Calculated properties

Formula, Space group, Case, Method, Volume [Å³ per atom]
WIr3O8, P2/m, -, DFT (LDA), 10.5
CdZn3Se2Te2, Pm, "(001) biaxial strain, ε = +1.2%", DFT-PBEsol, 26.8
SnC5, P3m1, -, PET-MAD-S 1.6 (machine-learned potential), 9.0
PtGeO2, R-3m, -, DFT-PBEsol, 12.2